DFT results

## 4H-SiC (P6₃mc), Bi dopant on a Si site, 4H, hexagonal silicon site, +1 charge state, electron-phonon scattering neglected, isotropic average
HSE06 (partly with r2SCAN force constants) + T-matrix and Boltzmann transport results
remark: the same calculation in r2SCAN missed its lab check on dopants that give free carriers; the defect's scattering is probably a little low; from a small supercell, whose images affect the defect strongly
threshold defect concentration (lowering the lattice thermal conductivity at 300 K by 10%): 8.3e+17 cm⁻³
threshold defect concentration (lowering the lattice thermal conductivity at 300 K by 50%): 2.7e+19 cm⁻³